Simulation summary

formula	space group	case	theory	remark	result
Mn2Cl2BrI	No. 8	Mn_{i}^{0}, periodic cell with 24 atoms	r2SCAN+rVV10	doubtful: the moment doesn't fit the electron count, so bands are partly filled on this k-mesh	total spin magnetic moment of the cell 4.18 Bohr magnetons; maximum local spin moment 4.568 Bohr magnetons
K2NiF4-type Ca2SiO4	No. 139	Ir_{Ca}, 1 out of 10	LDA	-	total spin magnetic moment of the cell 1 Bohr magnetons; maximum local spin moment 0.762 Bohr magnetons
KH3Cu2S2O10	C2/m	Au substituting for Cu, 1 in 4	WC	doubtful: a missing or small moment may come from starting with too little spin, or none	total spin magnetic moment of the cell 2 Bohr magnetons
NiCu5Al4	No. 156	In_{Al} (site 2 of 4), dopant: In, 25%	LDA	doubtful	total spin magnetic moment of the cell 0.002 Bohr magnetons; maximum local spin moment 0.003 Bohr magnetons
Cs2KIrH6	No. 225	V_{Cs}^{0}, periodic cell with 40 atoms	r2SCAN	-	total spin magnetic moment of the cell 0.999 Bohr magnetons; maximum local spin moment 0.248 Bohr magnetons
Mg4Cd4Se5Te3	No. 6	In_{Mg} (site 2 of 4), 1 out of 8	TASK	doubtful	total spin magnetic moment of the cell 0.999 Bohr magnetons
L12 Ni3Fe	-	Mg_{Ni}, 1 out of 24	HSE06	doubtful	total spin magnetic moment of the cell 46.73 Bohr magnetons
Ba2LaNbO6	No. 148	Mo_{Nb}, 1 out of 4	PBEsol+SOC	-	total spin magnetic moment of the cell 0.982 Bohr magnetons; maximum local spin moment 0.666 Bohr magnetons; maximum absolute local orbital moment 0.030 Bohr magnetons
LaPS	No. 62	Si_{P}, dopant: Si, 12.5%	r2SCAN	doubtful: the moment doesn't fit the electron count, so bands are partly filled on this k-mesh	total spin magnetic moment of the cell 0.875 Bohr magnetons; maximum local spin moment 0.150 Bohr magnetons
Al4ZrTiO10	Amm2	neutral Al vacancy (site 1 of 2), 48-atom cell	r2SCAN	-	total spin magnetic moment of the cell 3 Bohr magnetons; maximum local spin moment 0.726 Bohr magnetons
In8N3P2As3	Pm	neutral P vacancy (site 2 of 2), 32-atom cell	HSE06	doubtful	total spin magnetic moment of the cell 0.500 Bohr magnetons; maximum local spin moment 0.059 Bohr magnetons
CoC4N2H4Cl2	-	N_{C}^{0} in a sheet, periodic cell with 26 atoms	HSE06	-	total spin magnetic moment of the cell 5 Bohr magnetons; maximum local spin moment 2.691 Bohr magnetons
Cs2SnHgBr6	No. 225	V_{Sn}^{0}, periodic cell with 40 atoms	r2SCAN+D3(BJ)	doubtful: the moment doesn't fit the electron count, so bands are partly filled on this k-mesh	total spin magnetic moment of the cell 1 Bohr magnetons; maximum local spin moment 0.073 Bohr magnetons
Sc3Co2Ga	No. 123	V_{Sc}^{0} (13-fold site), periodic cell with 24 atoms	HSE06	doubtful	total spin magnetic moment of the cell 3.152 Bohr magnetons
scheelite-type ZrSiO4	-	Br_{O}, 1 out of 16	AM05	-	total spin magnetic moment of the cell 1 Bohr magnetons; maximum local spin moment 0.536 Bohr magnetons
CsCu3O2	No. 164	Mn_{Cu}, 1 out of 18	r2SCAN+rVV10	-	total spin magnetic moment of the cell 4 Bohr magnetons; maximum local spin moment 3.517 Bohr magnetons
fergusonite LaNbO4	-	Lu_{Nb}, 1 out of 4	AM05	-	total spin magnetic moment of the cell 2 Bohr magnetons; maximum local spin moment 0.486 Bohr magnetons
Ba3W2O9	R-3c	Rb substituting for Ba, 1 in 6	r2SCAN+D3(BJ)-ATM	-	total spin magnetic moment of the cell 1 Bohr magnetons; maximum local spin moment 0.728 Bohr magnetons
double perovskite Sr2AlTaO6	Fm-3m	H substituting for O, 1 in 24	SOGGA11	doubtful: the moment doesn't fit the electron count, so bands are partly filled on this k-mesh	total spin magnetic moment of the cell 0.724 Bohr magnetons; maximum local spin moment 0.301 Bohr magnetons
HfSn2PtS8	No. 156	Br_{S} (site 6 of 8), 1 out of 24	r2SCAN+rVV10	doubtful: the moment doesn't fit the electron count, so bands are partly filled on this k-mesh	total spin magnetic moment of the cell 0.604 Bohr magnetons; maximum local spin moment 0.055 Bohr magnetons
monoclinic WO3	No. 14	Ni_{W} (site 2 of 2), 1 out of 8	PBEsol	doubtful: the moment doesn't fit the electron count, so bands are partly filled on this k-mesh	total spin magnetic moment of the cell 1.778 Bohr magnetons; maximum local spin moment 0.731 Bohr magnetons
LiNbO2	No. 194	Mn_{Li}, 1 out of 8	LDA	-	total spin magnetic moment of the cell 4.013 Bohr magnetons; maximum local spin moment 3.981 Bohr magnetons
ZnGeN2	No. 160	V_{Ge}^{0}, periodic cell with 28 atoms	r2SCAN	doubtful	total spin magnetic moment of the cell 1.985 Bohr magnetons; maximum local spin moment 0.830 Bohr magnetons
In2Ga4PSb5	No. 156	Sn_{Sb} (site 2 of 5), dopant: Sn, 5%	HSE06	doubtful	total spin magnetic moment of the cell 0.500 Bohr magnetons; maximum local spin moment 0.051 Bohr magnetons